Simulation summary

1. trigonal Li2NaSb2Y (P-3m1, #164), 121Sb nuclear gamma resonance (NGR) spectrum: DFT (r2SCAN) antimony isomer shift referenced to InSb 1.76 mm/s, Sb quadrupole interaction eQV_zz -0.52 mm/s, principal EFG component V_zz at the Sb site 1.18 ×10²¹ V/m², asymmetry parameter of the electric field gradient at Sb 0.00
2. Ag4Sb3Se8 (R-3m), 121Sb Mössbauer spectrum: r2SCAN+rVV10 antimony isomer shift referenced to InSb -5.65 mm/s, Sb quadrupole interaction eQV_zz -1.52 mm/s, principal EFG component V_zz at the Sb site 3.47 ×10²¹ V/m², asymmetry parameter of the electric field gradient at Sb 0.07
3. orthorhombic Co5SbSc12 (Immm, #71), 121Sb nuclear gamma resonance (NGR) spectrum: DFT (r2SCAN) antimony isomer shift referenced to InSb 1.87 mm/s, Sb quadrupole interaction eQV_zz 1.85 mm/s, principal EFG component V_zz at the Sb site -4.21 ×10²¹ V/m², asymmetry parameter of the electric field gradient at Sb 0.68
4. C4H16In2N2S7Sb2 (C2/c), 121Sb Mössbauer spectrum: r2SCAN+rVV10 antimony isomer shift referenced to InSb -3.78 mm/s, Sb quadrupole interaction eQV_zz 11.43 mm/s, principal EFG component V_zz at the Sb site -26.1 ×10²¹ V/m², asymmetry parameter of the electric field gradient at Sb 0.04
5. MoAlSb (I4mm), 121Sb Mössbauer spectrum: DFT (r2SCAN) antimony isomer shift referenced to InSb 1.81 mm/s, Sb quadrupole interaction eQV_zz 0.46 mm/s, principal EFG component V_zz at the Sb site -1.05 ×10²¹ V/m², asymmetry parameter of the electric field gradient at Sb 0.00
6. monoclinic AuCa3Sb (P2_1/m, #11), 121Sb nuclear gamma resonance (NGR) spectrum: r2SCAN+rVV10 antimony isomer shift referenced to InSb 1.16 mm/s, Sb quadrupole interaction eQV_zz 3.89 mm/s, principal EFG component V_zz at the Sb site -8.88 ×10²¹ V/m², asymmetry parameter of the electric field gradient at Sb 0.76
7. rhombohedral Mg3Rh4Sb (R-3m, #166), 121Sb nuclear gamma resonance (NGR) spectrum: DFT (r2SCAN) antimony isomer shift referenced to InSb 3.55 mm/s, Sb quadrupole interaction eQV_zz 1.55 mm/s, principal EFG component V_zz at the Sb site -3.54 ×10²¹ V/m², asymmetry parameter of the electric field gradient at Sb 0.00
8. PdSb2O4 (P4/ncc), 121Sb Mössbauer spectrum: DFT (r2SCAN) antimony isomer shift referenced to InSb -3.70 mm/s, Sb quadrupole interaction eQV_zz 15.82 mm/s, principal EFG component V_zz at the Sb site -36.1 ×10²¹ V/m², asymmetry parameter of the electric field gradient at Sb 0.47
9. hexagonal AgSb3Zr5 (P6_3/mcm, #193), 121Sb nuclear gamma resonance (NGR) spectrum: DFT (r2SCAN) antimony isomer shift referenced to InSb 2.00 mm/s, Sb quadrupole interaction eQV_zz -1.37 mm/s, principal EFG component V_zz at the Sb site 3.12 ×10²¹ V/m², asymmetry parameter of the electric field gradient at Sb 0.27
10. tetragonal AsLa5NSb2 (P4/mmm, #123), 121Sb nuclear gamma resonance (NGR) spectrum: r2SCAN+rVV10 antimony isomer shift referenced to InSb 1.48 mm/s, Sb quadrupole interaction eQV_zz 0.14 mm/s, principal EFG component V_zz at the Sb site -0.33 ×10²¹ V/m², asymmetry parameter of the electric field gradient at Sb 0.00
11. orthorhombic Ba2SbSnTe5 (Cmc2_1, #36), 121Sb nuclear gamma resonance (NGR) spectrum: r2SCAN+rVV10 antimony isomer shift referenced to InSb -6.26 mm/s, Sb quadrupole interaction eQV_zz -5.12 mm/s, principal EFG component V_zz at the Sb site 11.7 ×10²¹ V/m², asymmetry parameter of the electric field gradient at Sb 0.62
12. orthorhombic AsBaNa3Sb2Sr2 (Amm2, #38), 121Sb nuclear gamma resonance (NGR) spectrum: r2SCAN+rVV10 antimony isomer shift referenced to InSb 1.42 mm/s, Sb quadrupole interaction eQV_zz 1.46 mm/s, principal EFG component V_zz at the Sb site -3.33 ×10²¹ V/m², asymmetry parameter of the electric field gradient at Sb 0.93
13. KZn2TlSb2 (P-3m1), 121Sb Mössbauer spectrum: r2SCAN+rVV10 antimony isomer shift referenced to InSb 0.90 mm/s, Sb quadrupole interaction eQV_zz 1.71 mm/s, principal EFG component V_zz at the Sb site -3.90 ×10²¹ V/m², asymmetry parameter of the electric field gradient at Sb 0.00
14. tetragonal Pd9SbV2 (P4/mmm, #123), 121Sb nuclear gamma resonance (NGR) spectrum: DFT (r2SCAN) antimony isomer shift referenced to InSb 0.76 mm/s
15. CaYbSbI (R3m), 121Sb Mössbauer spectrum: r2SCAN+rVV10 antimony isomer shift referenced to InSb 1.72 mm/s, Sb quadrupole interaction eQV_zz -2.14 mm/s, principal EFG component V_zz at the Sb site 4.87 ×10²¹ V/m², asymmetry parameter of the electric field gradient at Sb 0.00
16. Y4SiCSb (Cmcm), 121Sb Mössbauer spectrum: DFT (r2SCAN) antimony isomer shift referenced to InSb 1.80 mm/s, Sb quadrupole interaction eQV_zz 4.39 mm/s, principal EFG component V_zz at the Sb site -10.0 ×10²¹ V/m², asymmetry parameter of the electric field gradient at Sb 0.13